{"compound": "Ni2Pd4Ge3", "space_group": "Amm2", "method": "GGA-PBEsol", "V/N [Å3/atom]": 14}